DFT results

the Sc-Au-Al compound Sc<sub>2</sub>AuAl in P4/mmm (at the lattice parameters of Sc<sub>2</sub>AuIn) was studied in r²SCAN, where its avg. NN distance r<sub>NN</sub> equals 2.989 Å and its average of the 14 shortest interatomic distances from the Al site equals 3.235 Å.
MgZnHg2SeTe3 in Aem2 was studied in HSE06, where its mass density equals 6.291 g cm⁻³, its avg. NN distance r<sub>NN</sub> equals 2.646 Å, its unit cell dimension a equals 8.913 Å, its b-axis lattice constant equals 8.955 Å and its lattice constant c equals 12.60 Å.
RbAgBr<sub>3</sub> (rubidium silver bromide) in I4/m was studied in HSE06 (remark: doubtful: it includes the strain energy of another functional's geometry), where its formation energy equals -0.97 eV atom⁻¹.
Within SevenNet-0 (machine-learned potential), the Hf-Pt-Ag compound Hf<sub>4</sub>Pt<sub>3</sub>Ag in Pm is found to have a compression modulus of 129 GPa.
Within HSEsol, Ti<sub>2</sub>ZrMoTe<sub>8</sub> (titanium zirconium molybdenum telluride) in P2/m is found to have a calculated energy band gap of 0.00 eV.
Within RPA@r2SCAN, LaHfPO6 in P312 is found to have a formation energy of -3.06 eV atom⁻¹.
Within PBEsol, Cd3SeTe2 in I4/mmm (at 3 GPa) is found to have a density of states within about 0.2 eV of the Fermi energy of 0.356 states/eV per atom.
Within LDA, a 2D sheet of HfZrTaS<sub>6</sub> (hafnium zirconium tantalum sulfide) (biaxial in-plane strain ε = -1.2%) (remark: doubtful) is found to have a workfunction of 5.54 eV.
Within DD-PBE0, 36H-SiC in P3m1 (-2.25% biaxial strain parallel to (0001), zero out-of-plane strain) is found to have a calculated minimum direct band gap of 3.888 eV. In the lab, unstrained SiC (3C, F-43m) shows a smallest direct gap of 6.0 eV (298 K).
Within PET-OMAD-S (machine-learned potential), LiCuAlGaSe<sub>4</sub> in Ama2 is found to have a G<sub>VRH</sub> of 21.75 GPa, an isotropic Young's modulus in the Voigt–Reuss–Hill (VRH) scheme of 57.57 GPa, a Γ-point frequency of the computational cell's topmost phonon branch of 404.8 cm^-1, an energy per atom referenced to the I-4 atomic arrangement of 0.466 meV atom⁻¹, a Poisson's ratio ν<sub>H</sub> in the Hill approximation of 0.323 and a longitudinal sound speed in the polycrystalline material of 4.260 km s⁻¹.
PtSCl<sub>2</sub> in P-1 (+1.2% biaxial strain parallel to (100)) was studied in vdW-DF-C09, where its average volume per atom equals 21.2 A^3/atom.
Within HSE06, MnSiAl2 in I4/mmm (remark: doubtful) is found to have a formation energy of 0.00 eV atom⁻¹.